First-principles data

step HCOOH* → HCOO* + H* on hfac-precovered Ir(111) (1.9 hfac/nm²), 1.61 nm² cell, hfac: hexafluoroacetylacetonate by harmonic transition-state theory on RPBE//rev-vdW-DF2 (remark: the reactant is unbound in this method, so this means little) → log10(k_f/s⁻¹) at 200 °C 8.5, log10(k_f/s⁻¹) at 300 °C 9.2, log10(k_f/s⁻¹) at 400 °C 9.8
the reaction CH3CHCH* → CH3CCH* + H* on Rh(100) by harmonic transition-state theory on r2SCAN+rVV10//rev-vdW-DF2 (remark: the same calculation in rev-vdW-DF2 missed its lab check on barriers) → log10(k_f/s⁻¹) at 200 °C 13.0, log10(k_f/s⁻¹) at 300 °C 13.0, log10(k_f/s⁻¹) at 400 °C 13.0, log10 of the reverse rate coefficient in s⁻¹ per surface site at 300 °C, for unit coverages of the reacting species 5.0
CH3CH2OH(ads) → CH3CHOH(ads) + H(ads) on Ru(0001) with 1.3 nm⁻² of preadsorbed 1,5-cyclooctadiene, 1.59 nm² cell, cod: 1,5-cyclooctadiene by harmonic transition-state theory on r2SCAN+rVV10//rev-vdW-DF2 (remark: the same calculation in rev-vdW-DF2 missed its lab check on clean surfaces' barriers) → log10(k_f/s⁻¹) at 200 °C 5.5, log10(k_f/s⁻¹) at 300 °C 6.7, log10(k_f/s⁻¹) at 400 °C 7.5, log10 of the reverse rate coefficient in s⁻¹ per surface site at 300 °C, for unit coverages of the reacting species 4.4
HCOOH* → COOH* + H* over Mo(110) carrying 1.1 PhMe/nm², 1.75 nm² of surface per periodic cell by harmonic transition-state theory on optB88-vdW//rev-vdW-DF2 (remark: the same calculation in rev-vdW-DF2 missed its lab check on clean surfaces' barriers; the barrier may be too high, as the path starts above the reactants' lowest state) → log10(k_f/s⁻¹) at 200 °C 10.1, log10(k_f/s⁻¹) at 300 °C 10.7, log10(k_f/s⁻¹) at 400 °C 11.2, log10 of the reverse rate coefficient in s⁻¹ per surface site at 300 °C, for unit coverages of the reacting species 5.4